Relaxed structures from a DFT study of Al on Si's site next to Al on Si's site in SiC (P63mc)

They can include metastable forms and reference structures, such as a clean host or a free molecule. Learned potentials proposed many of the starting structures, and made any amorphous part.

A periodic cell (Al2C200Si198, charge -2), relaxed in r2SCAN:
400
Lattice="15.3893 0 0 -7.6947 13.3275 0 0 0 20.1545" pbc="T T T"
Si 0 0.001 0.001
Si 3.077 -0.001 0.001
Si 6.155 0.001 0.001
Si 9.233 0.001 -0.001
Si 12.311 0.001 -0.001
Si -1.54 2.666 0.002
Si 1.538 2.666 0.001
Si 4.617 2.666 0.001
Si 7.695 2.666 0.001
Si 10.772 2.666 -0.001
Si -3.079 5.331 -0.001
Si -0.002 5.332 0.001
Si 3.077 5.331 -0.001
Si 6.156 5.331 0
Si 9.233 5.331 -0.001
Si -4.617 7.996 0
Si -1.54 7.996 -0.001
Si 7.695 7.996 -0.001
Si -6.156 10.661 0.001
Si -3.079 10.661 0.002
Si -0.001 10.662 -0.002
Si 3.077 10.662 -0.002
Si 6.156 10.663 -0.002
C -0.001 0 1.89
C 3.077 0 1.89
C 6.156 0 1.89
C 9.234 0 1.888
C 12.31 0 1.888
C -1.541 2.666 1.89
C 1.538 2.666 1.89
C 4.616 2.666 1.89
C 7.695 2.666 1.89
C 10.772 2.666 1.889
C -3.078 5.332 1.889
C -0.001 5.333 1.889
C 3.077 5.333 1.888
C 6.156 5.333 1.889
C 9.233 5.332 1.889
C -4.617 7.996 1.889
C -1.539 7.997 1.888
C 1.538 7.997 1.888
C 4.616 7.997 1.888
C 7.694 7.997 1.888
C -6.157 10.662 1.89
C -3.078 10.662 1.89
C 0 10.662 1.887
C 3.077 10.662 1.888
C 6.154 10.662 1.887
Si 0 1.777 2.522
Si 3.077 1.777 2.524
Si 6.155 1.777 2.522
Si 9.233 1.777 2.521
Si 12.311 1.777 2.521
Si -1.539 4.443 2.521
Si 1.539 4.444 2.52
Si 4.616 4.444 2.52
Si 7.694 4.443 2.521
Si 10.772 4.443 2.52
Si -3.078 7.109 2.521
Si 0 7.109 2.52
Si 3.077 7.109 2.52
Si 6.155 7.109 2.52
Si 9.233 7.109 2.521
Si -4.617 9.774 2.521
Si -1.539 9.774 2.52
Si 1.538 9.774 2.52
Si 4.616 9.774 2.52
Si 7.693 9.774 2.52
Si -6.155 12.44 2.524
Si -3.079 12.44 2.524
Si 0 12.439 2.52
Si 3.077 12.439 2.52
Si 6.155 12.439 2.52
C -0.001 1.778 4.414
C 3.077 1.777 4.415
C 6.156 1.778 4.414
C 9.234 1.777 4.414
C 12.31 1.777 4.414
C -1.539 4.443 4.414
C 1.538 4.446 4.411
C 4.616 4.446 4.411
C 7.694 4.444 4.414
C 10.772 4.443 4.415
C -3.078 7.109 4.414
C 0 7.11 4.412
C 3.077 7.11 4.414
C 6.155 7.11 4.413
C 9.233 7.109 4.414
C -4.617 9.774 4.413
C -1.537 9.773 4.411
C 1.539 9.774 4.414
C 4.616 9.774 4.414
C 7.692 9.773 4.411
C -6.156 12.44 4.415
C -3.079 12.44 4.415
C 0.001 12.438 4.412
C 3.077 12.439 4.414
C 6.154 12.439 4.412
Si -0.001 0 5.042
Si 6.156 0 5.042
Si 9.233 0 5.041
Si 12.311 0 5.04
Si -1.539 2.665 5.041
Si 1.539 2.668 5.042
Si 4.615 2.668 5.042
Si 7.693 2.665 5.041
Si 10.772 2.665 5.041
Si -3.078 5.332 5.04
Si 0.001 5.333 5.039
Si 3.077 5.332 5.041
Si 6.154 5.333 5.039
Si 9.232 5.332 5.04
Si -4.617 7.999 5.041
Si -1.538 7.998 5.04
Si 1.539 7.997 5.04
Si 4.616 7.997 5.04
Si 7.693 7.998 5.04
Si -3.076 10.663 5.04
Si -0.001 10.663 5.04
Si 3.077 10.663 5.04
Si 6.155 10.663 5.04
Si 9.231 10.663 5.04
Si 3.077 0.001 5.056
C 3.077 0.001 6.937
C 9.234 0 6.926
C 12.31 0 6.926
C 15.384 -0.001 6.919
C 1.537 2.673 6.918
C 4.618 2.673 6.918
C 7.696 2.666 6.924
C 10.772 2.666 6.926
C 13.848 2.666 6.924
C -3.078 5.332 6.926
C -0.001 5.336 6.922
C 3.077 5.334 6.926
C 6.156 5.336 6.922
C 9.233 5.332 6.926
C -4.617 7.998 6.927
C -1.538 7.997 6.924
C 1.539 7.998 6.927
C 4.616 7.998 6.927
C 7.693 7.997 6.925
C -3.073 10.659 6.916
C 0.001 10.662 6.926
C 3.077 10.663 6.927
C 6.154 10.662 6.926
C 9.228 10.659 6.916
C -1.535 13.326 6.919
Si 1.529 0.897 7.576
Si 4.626 0.897 7.576
Si 7.693 0.887 7.563
Si 10.772 0.888 7.561
Si 13.851 0.888 7.563
Si -0.001 3.558 7.559
Si 3.077 3.552 7.565
Si 6.156 3.558 7.559
Si 9.232 3.554 7.56
Si 12.312 3.554 7.56
Si -1.538 6.221 7.559
Si 1.539 6.219 7.56
Si 4.616 6.219 7.561
Si 7.693 6.221 7.559
Si 10.772 6.222 7.56
Si -3.076 8.888 7.562
Si -0.001 8.886 7.56
Si 3.077 8.885 7.56
Si 6.156 8.887 7.56
Si 9.231 8.888 7.562
Si -4.617 11.538 7.57
Si -1.543 11.554 7.561
Si 1.537 11.551 7.56
Si 4.617 11.551 7.56
Si 7.698 11.554 7.561
C 1.461 0.937 9.423
C 4.694 0.937 9.423
C -0.018 3.577 9.44
C 6.173 3.577 9.44
C -4.617 11.454 9.413
C 7.712 0.888 9.455
C 10.772 0.889 9.454
C 13.832 0.888 9.455
C 3.077 3.555 9.452
C 9.237 3.556 9.452
C 12.307 3.556 9.452
C -1.541 6.222 9.451
C 1.538 6.222 9.453
C 4.617 6.222 9.453
C 7.696 6.223 9.451
C 10.772 6.219 9.452
C -3.068 8.869 9.453
C 0 8.886 9.454
C 3.077 8.886 9.454
C 6.154 8.886 9.454
C 9.223 8.869 9.453
C -1.541 11.552 9.452
C 1.539 11.55 9.454
C 4.615 11.55 9.454
C 7.695 11.551 9.452
Si 0.006 0.016 10.073
Si 6.149 0.016 10.073
Si 9.235 0.003 10.078
Si 12.309 0.003 10.078
Si -1.54 2.668 10.075
Si 1.517 2.667 10.079
Si 4.638 2.667 10.079
Si 7.694 2.668 10.075
Si 10.772 2.667 10.076
Si -3.078 5.332 10.075
Si -0.006 5.334 10.077
Si 3.077 5.321 10.079
Si 6.161 5.334 10.077
Si 9.233 5.332 10.075
Si -4.617 7.998 10.074
Si -1.539 7.994 10.077
Si 1.538 7.996 10.078
Si 4.617 7.996 10.078
Si 7.694 7.994 10.077
Si -6.143 10.656 10.071
Si -3.092 10.656 10.071
Si -0.008 10.666 10.077
Si 3.077 10.663 10.077
Si 6.162 10.666 10.077
Al -4.617 13.322 10.083
C 1.466 2.709 11.936
C 4.689 2.709 11.936
C 0.001 0 11.968
C 6.154 0 11.968
C 12.309 -0.001 11.968
C 7.711 2.666 11.966
C 10.772 2.665 11.966
C 13.833 2.666 11.966
C -3.08 5.332 11.965
C -0.009 5.347 11.967
C 3.077 5.33 11.967
C 6.163 5.347 11.967
C 9.235 5.332 11.965
C -1.537 7.995 11.968
C 1.539 7.998 11.967
C 4.616 7.998 11.967
C 7.692 7.996 11.968
C 10.772 7.994 11.966
C -3.069 10.645 11.967
C 9.223 10.645 11.967
C 0 10.662 11.967
C 3.077 10.662 11.967
C 6.154 10.662 11.967
C -4.617 13.24 12.029
C 1.54 13.326 11.968
Si 0.006 1.788 12.584
Al 3.077 1.766 12.601
Si 6.149 1.788 12.584
Si 9.234 1.778 12.593
Si 12.31 1.778 12.593
Si -1.539 4.442 12.591
Si 1.527 4.43 12.584
Si 4.628 4.43 12.584
Si 7.693 4.442 12.591
Si 10.772 4.443 12.593
Si -3.078 7.11 12.593
Si -0.003 7.109 12.595
Si 3.077 7.101 12.593
Si 6.158 7.11 12.595
Si 9.233 7.11 12.593
Si -4.617 9.778 12.591
Si -1.543 9.772 12.593
Si 1.537 9.775 12.594
Si 4.618 9.775 12.594
Si 7.698 9.772 12.593
Si -6.132 12.436 12.597
Si -3.103 12.436 12.597
Si -0.011 12.444 12.592
Si 3.077 12.44 12.596
Si 6.165 12.444 12.592
C 0 1.778 14.494
C 6.154 1.778 14.494
C 9.234 1.777 14.493
C 12.31 1.777 14.493
C -1.54 4.443 14.492
C 1.536 4.442 14.493
C 4.618 4.442 14.493
C 7.695 4.443 14.492
C 10.772 4.443 14.492
C -3.079 7.108 14.492
C -0.001 7.108 14.494
C 3.077 7.108 14.493
C 6.155 7.108 14.494
C 9.233 7.108 14.492
C -4.617 9.774 14.495
C -1.538 9.771 14.494
C 1.539 9.773 14.493
C 4.616 9.773 14.493
C 7.693 9.771 14.494
C -6.165 12.432 14.509
C -3.07 12.432 14.509
C 0.001 12.439 14.494
C 3.077 12.439 14.494
C 6.153 12.439 14.494
C 3.077 1.784 14.594
Si 0.004 0 15.112
Si 3.077 0.011 15.115
Si 6.151 0.001 15.112
Si 9.231 0 15.112
Si 12.313 0 15.112
Si -1.533 2.663 15.111
Si 1.551 2.659 15.124
Si 4.603 2.659 15.124
Si 7.687 2.663 15.111
Si 10.772 2.665 15.112
Si -3.077 5.331 15.111
Si 0.004 5.327 15.111
Si 3.077 5.324 15.106
Si 6.151 5.327 15.111
Si 9.231 5.331 15.111
Si -4.617 8 15.112
Si -1.539 7.997 15.113
Si 1.539 7.995 15.112
Si 4.616 7.995 15.112
Si 7.693 7.997 15.113
Si -6.157 10.667 15.116
Si -3.078 10.667 15.116
Si -0.002 10.663 15.111
Si 3.077 10.662 15.112
Si 6.157 10.663 15.111
C -0.002 0.001 17.01
C 6.157 0.001 17.01
C 9.233 0.001 17.006
C 12.311 0.001 17.006
C -1.541 2.667 17.007
C 1.528 2.671 17.024
C 4.627 2.671 17.024
C 7.696 2.667 17.007
C 10.772 2.666 17.005
C -3.079 5.331 17.005
C -0.002 5.331 17.007
C 3.077 5.33 17.005
C 6.157 5.331 17.007
C 9.233 5.331 17.005
C -4.617 7.995 17.006
C -1.54 7.996 17.006
C 1.538 7.996 17.005
C 4.616 7.996 17.005
C 7.695 7.996 17.006
C -3.079 10.658 17.011
C -0.001 10.662 17.006
C 3.077 10.662 17.005
C 6.155 10.662 17.005
C 9.233 10.658 17.011
C -4.617 13.317 17.022
Si 1.541 0.889 17.636
Si 4.614 0.889 17.636
Si 7.692 0.89 17.634
Si 10.772 0.889 17.633
Si 13.852 0.889 17.634
Si -0.002 3.554 17.641
Si 3.077 3.551 17.636
Si 6.157 3.554 17.64
Si 9.232 3.554 17.633
Si 12.312 3.554 17.633
Si -1.539 6.219 17.633
Si 1.539 6.217 17.632
Si 4.616 6.217 17.632
Si 7.693 6.219 17.633
Si 10.772 6.22 17.633
Si -3.079 8.885 17.635
Si -0.001 8.885 17.633
Si 3.077 8.884 17.633
Si 6.156 8.885 17.632
Si 9.233 8.885 17.635
Si -4.617 11.55 17.64
Si -1.542 11.552 17.634
Si 1.537 11.551 17.633
Si 4.617 11.551 17.633
Si 7.696 11.552 17.634
C 1.538 0.888 19.536
C 4.617 0.888 19.536
C 7.695 0.89 19.533
C 10.772 0.889 19.531
C 13.849 0.89 19.533
C -0.004 3.556 19.538
C 3.077 3.555 19.536
C 6.159 3.556 19.538
C 9.234 3.555 19.531
C 12.31 3.555 19.532
C -1.54 6.22 19.531
C 1.538 6.22 19.531
C 4.617 6.22 19.531
C 7.695 6.22 19.531
C 10.772 6.219 19.531
C -3.078 8.884 19.533
C -0.001 8.885 19.531
C 3.077 8.885 19.53
C 6.155 8.885 19.53
C 9.233 8.884 19.533
C -4.617 11.547 19.538
C -1.54 11.55 19.533
C 1.538 11.551 19.53
C 4.616 11.551 19.531
C 7.694 11.55 19.533
Si 1.538 7.996 20.152
Si 4.617 7.996 20.152
